First-principles data

4H-SiC (P63mc), pair made of a Si-on-C antisite and substitutional Ti on the Si site, 4H polytype, charge +1, spin 1/2, on the quasi-cubic site of C and the quasi-cubic site of Si, about C3v symmetry, nucleus: Si with 4 C at 1.88 to 2.00 Å, 6.66 Å from the atom with the most spin by r2SCAN on HSE06 geometries (remark: the isotropic part lacks core polarization) => ²⁹Si Fermi contact term -17.4 MHz, anisotropic HF interaction constant b for ²⁹Si (defined by A∥ = a + 2b) -2.74 MHz
zinc-blende Si0.5Ge0.5, substitutional W on the Si site, an ordered alloy, charge 0, spin 1, about Td symmetry, nucleus: Si with 4 Ge at 2.40 Å, 3.95 Å from the atom with the most spin, mean of 12 alike by r2SCAN on HSE06 geometries (remark: the isotropic part lacks core polarization) => ²⁹Si Fermi contact term -19.7 MHz, anisotropic HF interaction constant b for ²⁹Si (defined by A∥ = a + 2b) -1.17 MHz
beta-Si3N4, substitutional Os on the Si site, charge -1, spin 1/2, about Cs symmetry, nucleus: Si with 4 N at 1.68 to 1.76 Å, 2.97 Å from the atom with the most spin, mean of 2 alike by PBEsol on HSE06 geometries (remark: the isotropic part lacks core polarization) => ²⁹Si Fermi contact term -25.4 MHz, anisotropic HF interaction constant b for ²⁹Si (defined by A∥ = a + 2b) -1.18 MHz
α-quartz SiO2 (P3221), Hf on Si's site next to Mg on Si's site, charge -1, spin 1/2, about C1 symmetry, nucleus: Si with 4 O at 1.61 to 1.65 Å, 4.15 Å from the atom with the most spin by PBEsol on HSE06 geometries (remark: HSE06, which gave the structure, may spread the hole too far; the isotropic part lacks core polarization) => ²⁹Si Fermi contact term 1.07 MHz, anisotropic HF interaction constant b for ²⁹Si (defined by A∥ = a + 2b) -0.19 MHz
Si-I, pair made of Zn on a lattice site and the Cr interstitial, charge +1, spin 3/2, about C3v symmetry, nucleus: Si with 4 Si at 2.35 to 2.36 Å, 4.7 Å from the atom with the most spin, mean of 3 alike by HSE (remark: may be spin-contaminated; the isotropic part lacks core polarization) => ²⁹Si Fermi contact term -2.84 MHz, anisotropic HF interaction constant b for ²⁹Si (defined by A∥ = a + 2b) -0.12 MHz
zircon-type HfSiO4, pair made of substitutional P on the Si site and substitutional P on the Si site, charge -1, spin 1/2, about C1 symmetry, nucleus: Si with 4 O at 1.61 to 1.63 Å, 5.48 Å from the atom with the most spin by PBEsol on HSE06 geometries (remark: this charge is never the stable one; the isotropic part lacks core polarization) => ²⁹Si Fermi contact term -2.87 MHz, anisotropic HF interaction constant b for ²⁹Si (defined by A∥ = a + 2b) -0.26 MHz
zircon (ZrSiO4), pair made of substitutional Al on the Si site and the H interstitial, charge -1, spin 1/2, about C1 symmetry, nucleus: Si with 4 O at 1.62 to 1.63 Å, 2.98 Å from the atom with the most spin by PBEsol on HSE06 geometries (remark: this charge is never the stable one; the isotropic part lacks core polarization) => ²⁹Si Fermi contact term -1.16 MHz, anisotropic HF interaction constant b for ²⁹Si (defined by A∥ = a + 2b) -0.27 MHz
monoclinic HfO2 (P21/c), Mg on Hf's site next to Si on Hf's site, charge -1, spin 1/2, about C1 symmetry, nucleus: Si with 5 O at 1.67 to 1.84 Å, part of the defect, 1.72 Å from the atom with the most spin by DD-PBE0 on HSE06 geometries (remark: this charge is never the stable one; the isotropic part lacks core polarization) => ²⁹Si Fermi contact term 21.4 MHz, anisotropic HF interaction constant b for ²⁹Si (defined by A∥ = a + 2b) -0.55 MHz
wurtzite AlN (P63mc), Si on Al's site next to a vacancy of Al, charge -1, spin 1/2, about C1 symmetry, nucleus: Si with 4 N at 1.68 to 1.81 Å, part of the defect, 5.02 Å from the atom with the most spin by r2SCAN on HSE06 geometries (remark: the isotropic part lacks core polarization) => ²⁹Si Fermi contact term -0.59 MHz, anisotropic HF interaction constant b for ²⁹Si (defined by A∥ = a + 2b) -0.15 MHz